Simulation summary

According to r2SCAN, the (102) face of tetragonal BaNd2CoS5 [No. 140] (top layer Nd, then S, from the bulk band edges) (remark: 4f levels left out) has a CBM depth below vacuum of 3.82 eV. At the HSE06 level, the (011) surface of La2MoN4 [P21/c] (ending in N over N and LaN, from the bulk band edges) shows a CBM depth below vacuum of 1.64 eV. At the r2SCAN level, the (001) face of tetragonal BaMn2As2 [No. 139] (top layer a half-occupied layer of Ba, then As, from the bulk band edges) (remark: The ionisation energy lies outside the usual range, so it may be wrong) shows a CBM depth below vacuum of 0.78 eV. According to r2SCAN+rVV10, the (102) surface of MgMnGa4Se8 [P-4] (ending in MgGa2Se3 over Se, from the bulk band edges) has a CBM depth below vacuum of 3.97 eV. According to r2SCAN, the (001) face of monoclinic La2GaN3 [No. 15] (top layer N, then La, from the bulk band edges) has a CBM depth below vacuum of 2.10 eV. At the r2SCAN+U level, the (01-12) face of škáchaite (CaCo(CO3)2) (top layer a half-occupied layer of O, then C, O, a half-occupied layer of O and CaCo, from the bulk band edges) shows a CBM depth below vacuum of 3.55 eV. According to HSE06, the (010) surface of Sr2ZrTe4 [Pbam] (ending in Sr over Te, from the bulk band edges) has a CBM depth below vacuum of 4.04 eV. At the r2SCAN level, the (010) face of triclinic BaZnP2O7 [No. 2] (top layer O, then O and O, from the bulk band edges) shows a CBM depth below vacuum of 2.22 eV. At the r2SCAN level, the (10-1) surface of Ba2LaAg5S6 [C2/m] (ending in Ag over AgS, from the bulk band edges) shows a CBM depth below vacuum of 3.14 eV. According to r2SCAN, the (110) face of cubic FeS2 (top layer S, then Fe2S2, from the bulk band edges) has a CBM depth below vacuum of 4.76 eV. At the r2SCAN+U level, the (011) face of monoclinic Ba2CrO4 [No. 14] (top layer O, then O and Ba, from the bulk band edges) shows a CBM depth below vacuum of 1.17 eV. At the HSE06 level, the (0001) surface of Ba3MnSn2O9 [P-3m1] (ending in BaO3 over Mn, from the bulk band edges) shows a CBM depth below vacuum of 3.61 eV.